Calculated properties

DFT-r2SCAN predicts that rhombohedral ordered Mg0.4Zn0.6S0.2Se0.8 (space group #160) (remark: without LO-TO splitting) has a highest zone-center phonon of 338 cm-1.